DFT results

At the r2SCAN+rVV10 level, a single Ru adatom on Ag(111) under 3% of biaxial compression shows a closest Ag separation at the energetically most favourable adsorption site of 2.68 Å, a height above the topmost atom of the clean surface at the most stable adsorption site of 2.05 Å, a Bader charge q in the most favorable site of 0.17 e, a magnitude of the Hirshfeld atomic spin population N↑ − N↓ of the adatom at the minimum-energy site of 2.84 Bohr magnetons and a hcp−fcc hollow-site energy difference of 0.009 eV.